Calculated properties

We ran DFT (PBEsol) on the band of the bend of OH bonded to Si (one mode per cell) at the reacting site before the step Hf-O-H* + SiH(NMe2)3 → Hf-O-SiH(NMe2)2* + HNMe2 (earlier: HfCl4 binds at O-H and loses Cl as HCl, then H2O replaces the grafted group's Cl with OH, releasing HCl (three times)) on (101)-oriented alpha-cristobalite SiO2 with 4.9 Q3 Si-OH surface sites per nm² (A_cell = 1.6 nm²) (remark: such values missed their lab check in r2SCAN+rVV10) and found that its wave number (harmonic) is 1106 1/cm.